First-principles data

* pyrite-type PdN2, neutral Pd monovacancy (VPd), 48-atom supercell, Pd-rich conditions: vdW-DF2 (remark: doubtful: it includes the strain energy of another functional's geometry) defect formation energy -0.5 eV
* AuYMg2 (F-43m, cubic), neutral Y on the Mg site (YMg) (next to 4 Mg and 4 Y), 32-atom supercell, elemental reference states: PBEsol defect formation energy 0.8 eV
* BaSn2O3 (C2), neutral Ba vacancy (4-fold site), 36-atom cell, from the pure elements: r2SCAN defect formation energy 7.2 eV
* WMoSe4 (R3m), neutral Se vacancy (site 1 of 4), 24-atom cell, from the pure elements: r2SCAN+rVV10 defect formation energy 3.3 eV
* Zn5S2SeTe2 (R3m, rhombohedral), neutral Te monovacancy (VTe) (site 2 of 2), 40-atom supercell, elemental reference states: PBEsol+D3(BJ) (remark: doubtful: it includes the strain energy of another functional's geometry) defect formation energy 3.3 eV
* V15Al (Pm-3m), neutral B interstitial, 32-atom cell, V-rich: HSE06 (remark: doubtful: it includes the strain energy of another functional's geometry) defect formation energy -0.2 eV
* AlIrTa (P-62m, hexagonal), neutral Al on the Ta site (AlTa), 27-atom supercell, elemental reference states: PBEsol defect formation energy -0.1 eV
* Al2ZnCu3 (Imma, orthorhombic), neutral Cu monovacancy (VCu) (14-fold site), 24-atom supercell, elemental reference states: r2SCAN+D3(BJ) (remark: doubtful: it includes the strain energy of another functional's geometry) defect formation energy 0.5 eV
* AgMgKS2 (P2/c, monoclinic), neutral interstitial O atom (O_i), 40-atom supercell, elemental reference states: PBEsol defect formation energy -1.0 eV
* ordered In0.75Ga0.25As (P3m1, trigonal), neutral Ga on the In site (GaIn) (site 2 of 3), 32-atom supercell, elemental reference states: rev-vdW-DF2 (remark: doubtful: it includes the strain energy of another functional's geometry) defect formation energy -0.3 eV
* ordered HfAs0.5P0.5 (P63/mmc, hexagonal), neutral As on the P site (AsP), 32-atom supercell, elemental reference states: HSE06 (remark: doubtful: it includes the strain energy of another functional's geometry) defect formation energy 0.8 eV
* Sb2Te5, neutral Te monovacancy (VTe) (3-fold site) in a sheet, 35-atom supercell, Sb-rich conditions: HSE06 (remark: doubtful: it includes the strain energy of another functional's geometry) defect formation energy 1.0 eV
* Al6CuAg (Fm-3m, cubic), neutral Ag monovacancy (VAg), 32-atom supercell, elemental reference states: r2SCAN defect formation energy 0.2 eV
* ordered Sn0.6Ge0.2Si0.2 (Cm, monoclinic), neutral Ge on the Sn site (GeSn) (site 5 of 6), 30-atom supercell, elemental reference states: r2SCAN defect formation energy 0.1 eV
* Ta7VC8 (P-1), neutral Ta vacancy (site 4 of 4), 32-atom cell, from the pure elements: MACE-MPA-0 (machine-learned potential) defect formation energy 4.4 eV
* SrAsH (P21/m, monoclinic), neutral As monovacancy (VAs), 48-atom supercell, elemental reference states: LDA (remark: doubtful: it includes the strain energy of another functional's geometry) defect formation energy 1.8 eV
* Ta3Ti2Ge3 (P63/mcm, hexagonal), neutral Ti on the Ta site (TiTa), 32-atom supercell, elemental reference states: mBEEF (remark: doubtful: it includes the strain energy of another functional's geometry) defect formation energy -0.9 eV
* Ti2Sr2O5 (P4/mmm, tetragonal), neutral Ti monovacancy (VTi), 36-atom supercell, elemental reference states: r2SCAN+rVV10 defect formation energy 3.6 eV
* ordered In0.5Ga0.5P (R3m, rhombohedral), neutral In on the Ga site (InGa) (site 2 of 4), 48-atom supercell, elemental reference states: PBEsol defect formation energy 0.3 eV
* PbSr3Te4 (P4/mmm, tetragonal), neutral Sr on the Pb site (SrPb), 32-atom supercell, elemental reference states: PBEsol defect formation energy -2.7 eV
* RbGeSbBr6 (P312, trigonal), neutral Br monovacancy (VBr), 27-atom supercell, elemental reference states: PBEsol defect formation energy 2.2 eV
* NiWTi2 (Fm-3m, cubic), neutral Ti monovacancy (VTi), 32-atom supercell, elemental reference states: PET-OMat-S (machine-learned potential) defect formation energy 3.6 eV
* WV6Ge (Amm2, orthorhombic), neutral Ge on the vanadium site (Ge_V) (site 3 of 4), 32-atom supercell, elemental reference states: BEEF-vdW (remark: doubtful: it includes the strain energy of another functional's geometry) defect formation energy 0.5 eV
* TiGeO4 (I41md, tetragonal), neutral Ti monovacancy (VTi), 48-atom supercell, elemental reference states: SevenNet-0 (machine-learned potential) defect formation energy 14.5 eV